First-principles data

- Sc-Cu-Ag-Sn compound Sc2CuAgSn2 in P3m1: r²SCAN electron occupation of the 3d subshell per scandium atom 1.9, Sc 3d-band center vs. EF (occupied states) -2.13 eV, electron occupation of the 3d subshell per copper atom 9.7, Cu 3d-band center vs. EF (occupied states) -3.57 eV, electron occupation of the 4d subshell per silver atom 9.7, Ag 4d-band center vs. EF (occupied states) -5.88 eV